First-principles data

| compound | symmetry | system | method | remark | result | observed |
|---|---|---|---|---|---|---|
| VSr3PO8 | #160 | - | HSE06 | - | calculated lowest direct bandgap 5.705 eV | - |
| CsKCdO2 | C2/m | - | HISS+SOC | - | calculated lowest direct bandgap 2.741 eV | - |
| B20 CrGe | P213 | - | MACE-MPA-0 (machine-learned potential) | without LO-TO splitting | highest optical phonon frequency at Γ 254 cm^-1 | - |
| Zr2TiIr2In3 intermetallic | #38 | - | optB86b-vdW | doubtful: it includes the strain energy of another functional's geometry | ΔHf -0.59 eV atom⁻¹ | - |
| CuZn2Al intermetallic | #119 | - | HSE06 | - | ΔHf -0.02 eV atom⁻¹ | - |
| Ti4VC4 (titanium vanadium carbide) | #87 | at the lattice parameters of Ti4HfC4 | HSE06 | - | density of states N(E) averaged over approximately EF ± 0.2 eV 0.395 states/eV per atom | - |
| Cu3Si (copper silicide) | #123 | - | PBEsol | - | phonon contribution to the basal-plane electrical resistivity at 300 K 5.183 μΩ cm; c-axis electron-phonon resistivity at 300 K 5.156 μΩ cm; electron-phonon coupling constant λ 0.269; electron mean free path at 300 K 15.29 nm | Cu3Si (phase not stated): resistivity = 53 μΩ cm (film, 293 K) |
| Co2VSi2 (cobalt vanadium silicide) | #139 | - | PET-OMat-S (machine-learned potential) | - | lowest zone-center optical phonon frequency (negative if imaginary) 116.0 cm^-1 | - |